Computed values

With LAK on r2SCAN geometries, we obtain for an O atom (bonded to 2 In and 1 Ga; 3.52 Å from the defect) at interstitial H (charge -1; as a hydroxyl; nearest metals In at 2.5 Å, In at 2.7 Å, Zn at 2.8 Å, In at 2.8 Å and In at 3.1 Å) in reduced-density amorphous InGaZnO4 (ρ = 5.24 g cm⁻³) (remark: such values missed their lab check; a learned potential made the glass; metals trap two of the electrons, and in HSE06 such forms are almost never as stable as charge +1; includes a lasting rearrangement of the glass) an electric quadrupole coupling constant C_Q of the O-17 nucleus of 4.96 MHz.